{"compound": "ruthenium monoaluminide", "space_group": "Pm-3m", "system": "free-standing 1.9 nm thick (110) film, 9 atomic planes, ordered array of 7.9 N adatoms per nm² on the upper surface, at 300 K, current flow in the [1-10] direction", "method": "r2SCAN", "remark": "not checked against measurements", "ballistic conductance per unit width at E − EF = -0.2 eV [G₀/nm]": 19.8, "ballistic conductance per unit width at E − EF = -0.1 eV [G₀/nm]": 19.6, "ballistic conductance per unit width at E − EF = +0.1 eV [G₀/nm]": 15.7, "ballistic conductance per unit width at E − EF = +0.2 eV [G₀/nm]": 13.2}
{"compound": "molybdenum monophosphide", "space_group": "P-6m2", "system": "free-standing 0.84 nm thick (10-10) film, 6 atomic planes, asymmetric terminations, P-terminated upper surface with an ordered array of 9.7 H adatoms per nm², 300 K, current parallel to [0001]", "method": "r2SCAN", "remark": "not checked against measurements", "Sharvin conductance per unit width [G₀/nm]": 7.62, "Sharvin conductance per unit area [×10¹⁵ S/m²]": 0.702, "ballistic conductance per area normalized to the bulk value": 0.956, "conductivity relative to bulk at the same constant relaxation time": 0.491, "ballistic conductance normalised by that of the bare film for the same transport direction": 0.938}
{"compound": "elemental ruthenium", "space_group": "P6_3/mmc", "system": "free-standing 0.7 nm thick (10-10) film, 6-atomic-layer slab, Ru termination on both sides, each cut 0.78 Å above the adjacent layer, 300 K, current ∥ [1-210]", "method": "RPBE on rescaled r²SCAN geometries", "remark": "not checked against measurements; functionals differ widely on its moments", "Sharvin conductance per unit width [G₀/nm]": 16.0, "Sharvin conductance per unit area [×10¹⁵ S/m²]": 1.74, "ballistic conductance per area normalized to the bulk value": 1.21, "conductivity relative to bulk at the same constant relaxation time": 0.792, "majority-spin fraction of the ballistic conductance [%]": 49}
{"compound": "nickel monoaluminide", "space_group": "Pm-3m", "system": "free-standing 1.07 nm thick (111) film, thickness 13 atomic layers, two Al-terminated surfaces, T = 300 K, I ∥ [10-1]", "method": "RPBE on rescaled r²SCAN geometries", "remark": "not checked against measurements", "ballistic conductance per unit width at E − EF = -0.2 eV [G₀/nm]": 10.7, "ballistic conductance per unit width at E − EF = -0.1 eV [G₀/nm]": 10.2, "ballistic conductance per unit width at E − EF = +0.1 eV [G₀/nm]": 10.1, "ballistic conductance per unit width at E − EF = +0.2 eV [G₀/nm]": 11.0}
{"compound": "iridium", "space_group": "Fm-3m", "system": "free-standing 0.68 nm thick (110) film, [1-10] transport, 5 ML slab, 300 K", "method": "PBEsol on rescaled r²SCAN geometries", "remark": "not checked against measurements; functionals differ widely on its moments", "Sharvin conductance per unit width [G₀/nm]": 15.4, "Sharvin conductance per unit area [×10¹⁵ S/m²]": 1.76, "ballistic conductance per area normalized to the bulk value": 0.862, "conductivity relative to bulk at the same constant relaxation time": 0.540}
{"compound": "tungsten silicide", "space_group": "I4/mmm", "system": "free-standing 0.68 nm thick (110) film, 3 atomic planes, ordered array of 5.6 F adatoms per nm² on the upper surface, at 300 K, current flow in the [1-10] direction", "method": "r2SCAN", "remark": "not checked against measurements; magnetic here, unlike the bulk, perhaps spuriously", "ballistic conductance per unit width at E − EF = -0.2 eV [G₀/nm]": 4.00, "ballistic conductance per unit width at E − EF = -0.1 eV [G₀/nm]": 4.31, "ballistic conductance per unit width at E − EF = +0.1 eV [G₀/nm]": 5.03, "ballistic conductance per unit width at E − EF = +0.2 eV [G₀/nm]": 4.77}
{"compound": "cobalt monosilicide", "space_group": "P2_13", "system": "free-standing 1.1 nm thick (100) film, 20 atomic planes, top and bottom Co/Si-terminated and truncated 0.87 Å above the next Co/Si plane, ordered H adatoms on the top face at a coverage of 5.2 nm⁻², 300 K, in-plane transport along the less conducting <100> axis", "method": "r2SCAN", "remark": "not checked against measurements; magnetic here, unlike the bulk, perhaps spuriously; functionals differ widely on its moments", "ballistic conductance per unit width at E − EF = -0.2 eV [G₀/nm]": 3.02, "ballistic conductance per unit width at E − EF = -0.1 eV [G₀/nm]": 2.12, "ballistic conductance per unit width at E − EF = +0.1 eV [G₀/nm]": 2.41, "ballistic conductance per unit width at E − EF = +0.2 eV [G₀/nm]": 2.88}
{"compound": "copper dialuminide", "space_group": "I4/mcm", "system": "free-standing 0.57 nm thick (110) film, 5 atomic layers, Al termination on both faces, as-cut d12 = 1.35 Å to the subsurface Al layer, ordered N overlayer on the top face, coverage 4.9 atoms nm⁻², T = 300 K, I ∥ [1-1-1]", "method": "RPBE on rescaled r²SCAN geometries", "remark": "not checked against measurements", "Sharvin conductance per unit width [G₀/nm]": 5.66, "Sharvin conductance per unit area [×10¹⁵ S/m²]": 0.761, "ballistic conductance per area normalized to the bulk value": 0.784, "conductivity relative to bulk at the same constant relaxation time": 0.458, "ballistic conductance normalised by that of the bare film for the same transport direction": 0.727}
{"compound": "tantalum(III) nitride", "space_group": "P-6m2", "system": "free-standing 0.51 nm thick (10-10) film, asymmetric slab of 4 atomic layers, Ta-terminated top surface, T = 300 K, transport along [0001]", "method": "r2SCAN", "remark": "not checked against measurements; a lower magnetic state may have been missed", "Sharvin conductance per unit width [G₀/nm]": 4.30, "Sharvin conductance per unit area [×10¹⁵ S/m²]": 0.654, "ballistic conductance per area normalized to the bulk value": 27.7, "conductivity relative to bulk at the same constant relaxation time": 37.4}
{"compound": "wolfram", "space_group": "Im-3m", "system": "free-standing 1.12 nm thick (110) film, [1-1-1] transport, 5 ML slab, 300 K", "method": "PBEsol on rescaled r²SCAN geometries", "remark": "not checked against measurements", "Sharvin conductance per unit width [G₀/nm]": 17.7, "Sharvin conductance per unit area [×10¹⁵ S/m²]": 1.23, "ballistic conductance per area normalized to the bulk value": 1.29, "conductivity relative to bulk at the same constant relaxation time": 1.00}
{"compound": "Rh", "space_group": "Fm-3m", "system": "free-standing 1.21 nm thick (110) film, 9 atomic layers, with 9.8 O atoms/nm² adsorbed in an ordered layer on the top face, 300 K, current along [001]", "method": "RPBE on rescaled r²SCAN geometries", "remark": "not checked against measurements; functionals differ widely on its moments", "ballistic conductance per unit width at E − EF = -0.2 eV [G₀/nm]": 17.0, "ballistic conductance per unit width at E − EF = -0.1 eV [G₀/nm]": 17.6, "ballistic conductance per unit width at E − EF = +0.1 eV [G₀/nm]": 19.3, "ballistic conductance per unit width at E − EF = +0.2 eV [G₀/nm]": 20.8}
{"compound": "RuSi", "space_group": "Pm-3m", "system": "free-standing 0.44 nm thick (100) film, 3 atomic layers, both faces Si-terminated, 300 K, current along [011]", "method": "PBEsol on rescaled r²SCAN geometries", "remark": "not checked against measurements", "ballistic conductance per unit width at E − EF = -0.2 eV [G₀/nm]": 4.48, "ballistic conductance per unit width at E − EF = -0.1 eV [G₀/nm]": 4.68, "ballistic conductance per unit width at E − EF = +0.1 eV [G₀/nm]": 5.51, "ballistic conductance per unit width at E − EF = +0.2 eV [G₀/nm]": 6.10}
{"compound": "cobalt metal", "space_group": "Fm-3m", "system": "free-standing 0.4 nm thick (111) film, [1-21] transport, 2 ML slab, 300 K", "method": "r²SCAN on rescaled PBEsol geometries", "remark": "not checked against measurements", "Sharvin conductance per unit width [G₀/nm]": 5.48, "Sharvin conductance per unit area [×10¹⁵ S/m²]": 1.05, "ballistic conductance per area normalized to the bulk value": 0.826, "conductivity relative to bulk at the same constant relaxation time": 0.864, "majority-spin fraction of the ballistic conductance [%]": 54}
{"compound": "TiN", "space_group": "Fm-3m", "system": "free-standing 0.37 nm thick (111) film, 3 atomic layers, both faces Ti-terminated, 300 K, current along [1-21]", "method": "RPBE on rescaled r²SCAN geometries", "remark": "not checked against measurements", "Sharvin conductance per unit width [G₀/nm]": 5.96, "Sharvin conductance per unit area [×10¹⁵ S/m²]": 1.25, "ballistic conductance per area normalized to the bulk value": 0.993, "conductivity relative to bulk at the same constant relaxation time": 0.355, "fraction of the ballistic conductance carried by the more conductive spin channel [%]": 50}
{"compound": "nickel monosilicide", "space_group": "Pnma", "system": "free-standing 0.67 nm thick (010) film, 4 atomic planes, ordered array of 3.5 O adatoms per nm² on the upper surface, at 300 K, current flow in the [100] direction", "method": "RPBE on rescaled r²SCAN geometries", "remark": "not checked against measurements", "ballistic conductance per unit width at E − EF = -0.2 eV [G₀/nm]": 3.04, "ballistic conductance per unit width at E − EF = -0.1 eV [G₀/nm]": 3.61, "ballistic conductance per unit width at E − EF = +0.1 eV [G₀/nm]": 3.63, "ballistic conductance per unit width at E − EF = +0.2 eV [G₀/nm]": 4.65}
{"compound": "IrAl", "space_group": "Pm-3m", "system": "free-standing 1.48 nm thick (110) film, 7 atomic layers, 300 K, current along [001]", "method": "PBEsol + non-self-consistent spin-orbit coupling on rescaled r²SCAN geometries", "remark": "not checked against measurements", "ballistic conductance per unit width at E − EF = -0.2 eV [G₀/nm]": 12.3, "ballistic conductance per unit width at E − EF = -0.1 eV [G₀/nm]": 11.6, "ballistic conductance per unit width at E − EF = +0.1 eV [G₀/nm]": 10.2, "ballistic conductance per unit width at E − EF = +0.2 eV [G₀/nm]": 9.38}
{"compound": "osmium", "space_group": "P6_3/mmc", "system": "free-standing 2.38 nm thick (0001) film, [11-20] transport, 11 ML slab, 300 K", "method": "RPBE on rescaled r²SCAN geometries", "remark": "not checked against measurements", "Sharvin conductance per unit width [G₀/nm]": 38.7, "Sharvin conductance per unit area [×10¹⁵ S/m²]": 1.25, "ballistic conductance per area normalized to the bulk value": 1.07, "conductivity relative to bulk at the same constant relaxation time": 0.977}
{"compound": "copper", "space_group": "Fm-3m", "system": "free-standing 1.86 nm thick (111) film, 9 atomic planes, ordered array of 9 O adatoms per nm² on the upper surface, at 300 K, current flow in the [1-21] direction", "method": "PBEsol on rescaled r²SCAN geometries", "remark": "not checked against measurements; functionals differ widely on its moments", "Sharvin conductance per unit width [G₀/nm]": 21.5, "Sharvin conductance per unit area [×10¹⁵ S/m²]": 0.901, "ballistic conductance per area normalized to the bulk value": 0.792, "conductivity relative to bulk at the same constant relaxation time": 0.587, "ballistic conductance normalised by that of the bare film for the same transport direction": 0.811}
{"compound": "scandium trialuminide", "space_group": "Pm-3m", "system": "free-standing 3.03 nm thick (110) film, thickness 21 atomic layers, two Al-terminated surfaces, T = 300 K, I ∥ [001]", "method": "r2SCAN", "remark": "not checked against measurements", "ballistic conductance per unit width at E − EF = -0.2 eV [G₀/nm]": 21.4, "ballistic conductance per unit width at E − EF = -0.1 eV [G₀/nm]": 21.7, "ballistic conductance per unit width at E − EF = +0.1 eV [G₀/nm]": 18.1, "ballistic conductance per unit width at E − EF = +0.2 eV [G₀/nm]": 17.6}
{"compound": "trimolybdenum silicide", "space_group": "Pm-3n", "system": "free-standing 0.78 nm thick (110) film, thickness 9 atomic layers, two Si-terminated surfaces, T = 300 K, I ∥ [1-10]", "method": "RPBE on rescaled r²SCAN geometries", "remark": "not checked against measurements", "Sharvin conductance per unit width [G₀/nm]": 5.03, "Sharvin conductance per unit area [×10¹⁵ S/m²]": 0.498, "ballistic conductance per area normalized to the bulk value": 0.652, "conductivity relative to bulk at the same constant relaxation time": 0.412}
{"compound": "rhodium aluminide", "space_group": "Pm-3m", "system": "free-standing 0.63 nm thick (110) film, 3 atomic planes, ordered array of 8 O adatoms per nm² on the upper surface, at 300 K, current flow in the [1-10] direction", "method": "PBEsol on rescaled r²SCAN geometries", "remark": "not checked against measurements", "Sharvin conductance per unit width [G₀/nm]": 3.10, "Sharvin conductance per unit area [×10¹⁵ S/m²]": 0.381, "ballistic conductance per area normalized to the bulk value": 0.901, "conductivity relative to bulk at the same constant relaxation time": 0.305, "ballistic conductance normalised by that of the bare film for the same transport direction": 0.567}
{"compound": "cobalt disilicide", "space_group": "Fm-3m", "system": "free-standing 1.84 nm thick (111) film, 18 atomic layers, Si termination top and bottom, bulk-truncated d12(Si–Co) = 0.77 Å, ordered O adatoms (8.2 nm⁻²) on the top face only, 300 K, I ∥ [1-21]", "method": "r2SCAN", "remark": "not checked against measurements", "ballistic conductance per unit width at E − EF = -0.2 eV [G₀/nm]": 18.6, "ballistic conductance per unit width at E − EF = -0.1 eV [G₀/nm]": 17.7, "ballistic conductance per unit width at E − EF = +0.1 eV [G₀/nm]": 17.2, "ballistic conductance per unit width at E − EF = +0.2 eV [G₀/nm]": 15.9}
{"compound": "metallic silver", "space_group": "Fm-3m", "system": "free-standing 3.08 nm thick (111) film, [10-1] transport, 13 ML slab, 300 K", "method": "PBEsol on rescaled r²SCAN geometries", "remark": "not checked against measurements", "ballistic conductance per unit width at E − EF = -0.2 eV [G₀/nm]": 35.0, "ballistic conductance per unit width at E − EF = -0.1 eV [G₀/nm]": 35.5, "ballistic conductance per unit width at E − EF = +0.1 eV [G₀/nm]": 36.2, "ballistic conductance per unit width at E − EF = +0.2 eV [G₀/nm]": 36.5}
{"compound": "TiAl", "space_group": "P4/mmm", "system": "free-standing 1.83 nm thick (001) film, indices of the four-atom cell, 9 atomic layers, both faces Al-terminated, 300 K, current along [1-10]", "method": "r2SCAN", "remark": "not checked against measurements", "ballistic conductance per unit width at E − EF = -0.2 eV [G₀/nm]": 17.2, "ballistic conductance per unit width at E − EF = -0.1 eV [G₀/nm]": 16.5, "ballistic conductance per unit width at E − EF = +0.1 eV [G₀/nm]": 14.4, "ballistic conductance per unit width at E − EF = +0.2 eV [G₀/nm]": 12.3}